intermetallic Ba2Zn in I4/mcm, (101) face, 5.5-Å-thick slab by DFT (LDA) -> density of states within about 0.2 eV of the Fermi level 1.345 states/eV per atom
intermetallic Hf2WGa2 in P4/mbm by DFT-r2SCAN -> density of states within about 0.2 eV of the Fermi level 0.465 states/eV per atom